Q: What does HSE06 give for the (001) face of Co6Mn5Si [Immm, no. 71] (17.8 Å film)?
A: The near-Fermi-level density of states (DOS, window half-width ≈ 0.2 eV) is 0.265 states/eV per atom, the degree of spin polarisation around EF is 9.90 % and the maximum spin magnetic moment on a single atom is 3.987 μ_B.

Q: What does r2SCAN give for the (110) surface of AuCu4 [I4/m] (16.5 Å film)?
A: The near-Fermi-level density of states (DOS, window half-width ≈ 0.2 eV) is 0.288 states/eV per atom.

Q: What does PBEsol give for the (101) face of Al2Ir3Mo [P4/mmm, no. 123] (13.8 Å film)?
A: The near-Fermi-level density of states (DOS, window half-width ≈ 0.2 eV) is 0.387 states/eV per atom.

Q: What does PBEsol give for GaNiRuV [I-4m2, no. 119]?
A: The near-Fermi-level density of states (DOS, window half-width ≈ 0.2 eV) is 0.779 states/eV per atom, the ⟨vF⟩ is 1.679 10⁵ m/s, the Voigt–Reuss–Hill shear modulus is 67.88 GPa, the Hill-averaged Young's modulus is 185.5 GPa, the single-crystal elastic constant C11 is 266.6 GPa and the single-crystal elastic constant C12 is 220.9 GPa.

Q: What does PBEsol give for the (110) face of Mo8Ru [I4/mmm, no. 139] (6.6 Å film)?
A: The near-Fermi-level density of states (DOS, window half-width ≈ 0.2 eV) is 1.252 states/eV per atom.

Task: estimate the r2SCAN result for the (100) face of Ag2F8Rh [C2/m, no. 12] (9.6 Å film).
Answer: near-Fermi-level density of states (DOS, window half-width ≈ 0.2 eV) 0.443 states/eV per atom, degree of spin polarisation around EF -59.55 % and maximum spin magnetic moment on a single atom 1.093 μ_B

Q: What does PBEsol give for the (100) face of Co3Pd [I4/mmm, no. 139] (5.4 Å film)?
A: The near-Fermi-level density of states (DOS, window half-width ≈ 0.2 eV) is 1.492 states/eV per atom, the degree of spin polarisation around EF is -80.75 % and the maximum spin magnetic moment on a single atom is 1.980 μ_B.

Task: estimate the HSE06 result for the (100) surface of TiNi3Al4 [I4/mmm] (5.8 Å film).
Answer: near-Fermi-level density of states (DOS, window half-width ≈ 0.2 eV) 0.357 states/eV per atom, degree of spin polarisation around EF 5.06 % and maximum spin magnetic moment on a single atom 1.504 μ_B

Task: estimate the r2SCAN result for the (10-10) face of AlSc2Zn3 [P63/mmc, no. 194] (9.1 Å film).
Answer: near-Fermi-level density of states (DOS, window half-width ≈ 0.2 eV) 0.882 states/eV per atom

Q: What does r2SCAN give for the (101) face of Au2SnSr3 [P4/mmm, no. 123] (10.8 Å film)?
A: The near-Fermi-level density of states (DOS, window half-width ≈ 0.2 eV) is 0.473 states/eV per atom.

Q: What does PBEsol give for PdSc2Zn6 [C2/m, no. 12]?
A: The near-Fermi-level density of states (DOS, window half-width ≈ 0.2 eV) is 0.523 states/eV per atom.

Q: What does HSE06 give for Nb8Ru [I4/mmm]?
A: The near-Fermi-level density of states (DOS, window half-width ≈ 0.2 eV) is 0.812 states/eV per atom.

Task: estimate the r²SCAN+SOC result for the (110) surface of PdCuZnAl [F-43m] (10.6 Å film) (remark: doubtful: the k-mesh, or the interpolation on it, may be too coarse).
Answer: near-Fermi-level density of states (DOS, window half-width ≈ 0.2 eV) 0.311 states/eV per atom

Q: What does vdW-DF3-opt1 give for LaAuZnAs2 [P3m1]?
A: The near-Fermi-level density of states (DOS, window half-width ≈ 0.2 eV) is 0.070 states/eV per atom.

Q: What does PBEsol give for the (010) face of InO4W [Cmmm, no. 65] (3.5 Å film)?
A: The near-Fermi-level density of states (DOS, window half-width ≈ 0.2 eV) is 0.519 states/eV per atom.

Task: estimate the r²SCAN+SOC result for the (100) surface of Ti2In3 [P4/m] (10.1 Å film).
Answer: near-Fermi-level density of states (DOS, window half-width ≈ 0.2 eV) 0.808 states/eV per atom

Q: What does r²SCAN+SOC give for the (11-20) face of C4Hf2TaV [R-3m, no. 166] (7.9 Å film)?
A: The near-Fermi-level density of states (DOS, window half-width ≈ 0.2 eV) is 0.259 states/eV per atom.

Task: estimate the LDA result for V3Cr2Ru [P4/mmm].
Answer: near-Fermi-level density of states (DOS, window half-width ≈ 0.2 eV) 0.713 states/eV per atom

Task: estimate the HSE06 result for the (100) face of GaRh3 [Pmmn, no. 59] (8.7 Å film).
Answer: near-Fermi-level density of states (DOS, window half-width ≈ 0.2 eV) 0.501 states/eV per atom

Q: What does HSE06 give for the (100) face of AuIrTi [C2/m, no. 12] (8.7 Å film)?
A: The near-Fermi-level density of states (DOS, window half-width ≈ 0.2 eV) is 0.590 states/eV per atom.

Task: estimate the r2SCAN result for IrLa3Pt [C2/m, no. 12].
Answer: near-Fermi-level density of states (DOS, window half-width ≈ 0.2 eV) 0.671 states/eV per atom

Task: estimate the r2SCAN result for the (100) face of Ag3La4Sn [I4/mmm, no. 139] (5.4 Å film).
Answer: near-Fermi-level density of states (DOS, window half-width ≈ 0.2 eV) 1.285 states/eV per atom

Task: estimate the optB88-vdW result for a (11-20) film of PdSe (about 11 Å thick).
Answer: near-Fermi-level density of states (DOS, window half-width ≈ 0.2 eV) 0.482 states/eV per atom

Task: estimate the r2SCAN result for the (001) face of SSc3Se2 [Immm, no. 71] (11.4 Å film).
Answer: near-Fermi-level density of states (DOS, window half-width ≈ 0.2 eV) 0.487 states/eV per atom